DFT results

* a-InGaZnO4 at a low density of 5.24 g/cm³, O atom (bonded to 2 In and 1 Ga; 3.14 Å from the defect) at interstitial H (charge -1; as a hydroxyl; nearest metals Zn at 2.4 Å, In at 2.6 Å, In at 3.0 Å, Ga at 3.2 Å and Ga at 3.2 Å): DFT (r2SCAN) (remark: such values missed their lab check; a learned potential made the glass; metals trap two of the electrons, and in HSE06 such forms are almost never as stable as charge +1; includes a lasting rearrangement of the glass) ¹⁷O quadrupolar coupling constant C_Q 4.62 MHz, η (EFG) 0.83